First-principles data

Crystal  Symmetry  Case  Functional  Mean atomic volume [Å3/atom]
Mg2O6TiZr  No. 146  2 + 2 superlattice  SevenNet-l3i5 (machine-learned potential)  11.2
Mg3ZnSe2Te2  Pmm2  -  DFT-PBEsol  28.4
GeHfTi  No. 129  -  PET-OMAD-S (machine-learned potential)  17.3
CdP2Si chalcopyrite  -  -  DFT-r2SCAN  21.2
Al2CuLiS4  No. 82  -  DFT-HSE06  19.1
FeNiRh2Zr8  No. 90  2 + 2 superlattice  DFT-r2SCAN  19.2
C2Hf2SSeZr2  No. 156  2 + 2 superlattice  DFT-r2SCAN  15.7
CaPtSi  No. 129  -  DFT-PBEsol  19.9